DFT results

Task: estimate the r2SCAN+U result for bixbyite Ti2O3 (space group Ia-3).
Answer: theoretical density 4.32 g/cm³ and energy relative to the most stable decomposition products -44 meV/atom
In experiments on Ti2O3 (corundum type, R-3c), the density is 4.58 g/cm³ (298 K).